First-principles data

Task: estimate the HSE06 on r2SCAN geometries result for an In atom (bonded to 5 O at 1.99 to 2.35 Å) in low-density amorphous InGaZnO4 (5.24 g/cm³) (no defects, quench #4) (remark: such values missed their lab check, which had only other elements; a learned potential made the glass; the sign means little, as η is near 1).
Answer: C_Q(¹¹⁵In) -235 MHz